Calculated properties

compound & symmetry & theory & result \\
\hline
CaMnSn$_2$Br$_8$ & P2/m, No. 10 & r2SCAN+U+rVV10 & E(VB) − E(VB−1) in the spin channel of the valence-band maximum 0.05 eV \\
Sr$_2$YNi$_2$GaO$_7$ & Ima2, No. 46 & r2SCAN+U & E(VB) − E(VB−1) in the spin channel of the valence-band maximum 0.00 eV \\
NiAl$_2$S$_4$ & Imma, No. 74 & r2SCAN & E(VB) − E(VB−1) in the spin channel of the valence-band maximum 0.24 eV \\
RbTl$_2$VCl$_5$ & Immm, No. 71 & r2SCAN+U+rVV10 & E(VB) − E(VB−1) in the spin channel of the valence-band maximum 0.00 eV \\
MnIn$_3$Cl$_5$ & I4/mcm, No. 140 & r2SCAN+U+rVV10 & E(VB) − E(VB−1) in the spin channel of the valence-band maximum 0.00 eV \\
nickel(II) pyrovanadate & C2/m, No. 12 & r2SCAN+U & E(VB) − E(VB−1) in the spin channel of the valence-band maximum 0.03 eV \\
UIn$_{2}$NaBr$_{6}$ & No. 146 & r2SCAN+U & E(VB) − E(VB−1) in the spin channel of the valence-band maximum 0.01 eV; E$_{VBM}$ − E$_{VBM}$(opposite spin) 1.47 eV \\
Li$_3$Sc$_2$PuTe$_6$ & C2/m, No. 12 & r2SCAN+rVV10 & E(VB) − E(VB−1) in the spin channel of the valence-band maximum 0.16 eV \\
C$_{14}$H$_{14}$Mn$_2$N$_2$O$_{16}$P$_2$ & P$\bar{1}$, No. 2 & r2SCAN+rVV10 & E(VB) − E(VB−1) in the spin channel of the valence-band maximum 0.06 eV \\
K$_2$BiHgO$_4$ & C2, No. 5 & r2SCAN & E(VB) − E(VB−1) in the spin channel of the valence-band maximum 0.35 eV \\
RbGdFeO$_3$ & P2$_1$/m, No. 11 & r2SCAN+U & E(VB) − E(VB−1) in the spin channel of the valence-band maximum 0.16 eV \\
PbCo$_3$(P$_2$O$_7$)$_2$ & P2$_1$/c, No. 14 & r2SCAN+U & E(VB) − E(VB−1) in the spin channel of the valence-band maximum 0.03 eV \\
2H-niobium(IV) sulfide & P6$_3$/mmc, No. 194 & r2SCAN+rVV10 & E(VB) − E(VB−1) in the spin channel of the valence-band maximum 0.00 eV \\
Ca2Y3Si3O13 & P63/m & r2SCAN & E(VB) − E(VB−1) in the spin channel of the valence-band maximum 0.00 eV; E$_{VBM}$ − E$_{VBM}$(opposite spin) 0.06 eV \\
Na$_2$Co$_2$F$_7$ & C2/m, No. 12 & r2SCAN+U & E(VB) − E(VB−1) in the spin channel of the valence-band maximum 0.00 eV; E$_{VBM}$ − E$_{VBM}$(opposite spin) 0.26 eV \\
Fe$_3$V$_2$Sb(PO$_4$)$_6$ & R3, No. 146 & r2SCAN+U & E(VB) − E(VB−1) in the spin channel of the valence-band maximum 0.00 eV; E$_{VBM}$ − E$_{VBM}$(opposite spin) 0.27 eV \\
Gd$_3$RuO$_7$ & Cmcm, No. 63 & r2SCAN & E(VB) − E(VB−1) in the spin channel of the valence-band maximum 0.00 eV \\
SrPuIrO$_6$ & P$\bar{3}$1c, No. 163 & r2SCAN & E(VB) − E(VB−1) in the spin channel of the valence-band maximum 0.01 eV \\
Ca$_2$MnSb$_2$ & Cmc2$_1$, No. 36 & r2SCAN+rVV10 & E(VB) − E(VB−1) in the spin channel of the valence-band maximum 0.01 eV \\
strontium iron niobate & Fm$\bar{3}$m, No. 225 & r2SCAN+U & E(VB) − E(VB−1) in the spin channel of the valence-band maximum 0.00 eV \\
CeNpO$_2$Te & I4mm, No. 107 & r2SCAN & E(VB) − E(VB−1) in the spin channel of the valence-band maximum 0.34 eV \\
NaMo$_2$(PO$_4$)$_3$ & C2, No. 5 & r2SCAN+U & E(VB) − E(VB−1) in the spin channel of the valence-band maximum 0.00 eV \\
CaFeOS & P6$_3$mc, No. 186 & r2SCAN & E(VB) − E(VB−1) in the spin channel of the valence-band maximum 0.00 eV \\
MnNbO$_3$ & P$\bar{1}$, No. 2 & r2SCAN+U & E(VB) − E(VB−1) in the spin channel of the valence-band maximum 1.56 eV \\